First-principles data

- trigonal RaCa2Sb2 [P-3m1, no. 164], substitutional tellurium on the antimony site (Te_Sb), 1-in-12 replacement: GGA-PBEsol substitution energy -0.51 eV
- monoclinic SrVO3 [P21/m, no. 11], (010) surface, film thickness 7.9 Å: r²SCAN computed energy band gap 1.05 eV
- hexagonal CsSnBi [P63mc, no. 186]: PET-MAD-S 1.6 (machine-learned potential) volume per atom 44.1 A^3/atom
- half-Heusler MnIrSn: HSE c44 35.87 GPa, maximum site-projected spin moment 4.354 μ_B, Voigt-Reuss-Hill Poisson ratio ν_VRH 0.373, polycrystalline longitudinal sound velocity 4.105 km s⁻¹, polycrystalline shear wave velocity 1.845 km s⁻¹, elastic-constant Debye temperature TD 229.4 K
- trigonal In4GaAlSb6 [P3m1, no. 156], neutral vacancy on the indium sublattice (V_In) (site 1 of 4), pure-element reservoirs, 36-atom supercell: r²SCAN (remark: doubtful) energy of formation 2.60 eV
- Mo4N3 [Imm2], O substituting for N (site 2 of 2), 6.67% O: HSE (remark: doubtful: the cell isn't fully relaxed) average DOS within approximately ±0.4 eV of the Fermi level 0.318 states/eV per atom
- Ta5W4Ru, film, in (110) orientation,, thickness: approx. 9 Å: vdW-DF2 work function Φ 4.93 eV
- monoclinic LaAuS2 [C2/m, no. 12], (010) surface, film thickness 4.6 Å: HSE03 (remark: doubtful: it includes the strain energy of another functional's geometry) surface energy per unit area 0.39 J m-2
- Ca8PdAu5 [I-4], neutral Au vacancy (site 1 of 2), 28-atom cell, from the pure elements: PET-OMat-S (machine-learned potential) energy of formation 1.51 eV
- orthorhombic Sr2Ag4Te3S [Amm2, no. 38]: PET-MAD-S 1.6+D3(BJ) (machine-learned potential) volume per atom 25.8 A^3/atom
- monoclinic Cu4Al [P21/m, no. 11]: r²SCAN minimum atomic pair distance r_min 2.541 Å
- trigonal Hf3Sn2S2Se8 [P-3m1, no. 164], neutral vacancy on the selenium sublattice (V_Se) (site 3 of 4), 45 atoms per supercell: r²SCAN+D3(BJ) mean outward NN displacement Δr around the defect 0.336 Å, maximum host-atom displacement 0.360 Å
- rhombohedral NaMnCl3 (sodium manganese trichloride) [R-3, no. 148]: LDA computed energy band gap 1.74 eV
- stannite-type Cu2HgSiTe4, substitutional germanium on the silicon site (Ge_Si), 1-in-5 replacement: LC-ωPBE computed width of the largest electronic gap close to EF 5.500 eV, computed energy gap between occupied and unoccupied states 5.500 eV
- trigonal Ti5Ni7 [P-3m1, no. 164], (10-10) surface, film thickness 12.4 Å: r²SCAN average DOS within approximately ±0.2 eV of the Fermi level 1.183 states/eV per atom
- tetragonal Ag2InBS4 [I-4, no. 82]: HISS computed energy band gap 2.70 eV
- Mg5Pd4In4 [P-1], neutral Pd-on-In antisite, 26-atom cell, from the pure elements: r²SCAN energy of formation -0.14 eV
- monoclinic BaAu3Si [C2/m, no. 12], neutral silicon-on-gold antisite defect (Si_Au) (8-fold site), 30 atoms per supercell: GGA-PBEsol average DOS within approximately ±0.4 eV of the Fermi level 0.389 states/eV per atom
- B-ditantalum pentoxide, neutral hydrogen interstitial (H_i), 28 atoms per supercell: r²SCAN total spin moment ms of the cell 1 μ_B, maximum site-projected spin moment 0.365 μ_B
- triclinic Bi2Sb4Se9 [P-1, no. 2]: r²SCAN+D3(BJ) volume per atom 27.8 A^3/atom
- orthorhombic Sc3AlN4 [Pmmn, no. 59]: PET-OMAD-S (machine-learned potential) volume per atom 10.5 A^3/atom
- RhPdAs [P-62m], (10-10) surface, 5.6 Å film: mBEEF work function Φ 4.69 eV
- RhZn2Ga [P63/mmc]: GGA-PBEsol lowest Γ-point phonon frequency excluding acoustic modes (imaginary reported as negative) 66.65 cm⁻¹
- NpCl4 [I41/amd], (110) surface, 11.6 Å film: GGA-PBEsol (remark: doubtful) work function Φ 6.31 eV